Simulation summary

At the r2SCAN ΔSCF on r2SCAN+rVV10 geometries level, a surface W atom (bonded to 10 W, and to 2 C of the adsorbate; level with the adsorbate-free surface's top heavy atom; one of 2 alike) beside intact adsorbed HfCp(NMe2)3 on clean W(110) (at a coverage of 0.88/nm²) (remark: its lab check passed, but had no case like this; partly dissociated, with a bond stretched by over 18%) shows a BE(W 4f7/2) relative to the Fermi edge with single-line experimental calibration of 30.99 eV, a W 4f7/2 relative binding energy (substrate line set to zero) of -0.40 eV, an initial-state component of the W 4f7/2 binding energy shift with respect to the substrate line of -0.30 eV and a final-state term of ΔE_B(W 4f7/2) relative to the substrate peak of -0.10 eV.